Simulation summary

Task: estimate the DD-PBE0 result for BaCO3 [R32] (on the lattice of SrCO3).
Answer: theoretical smallest direct gap 8.149 eV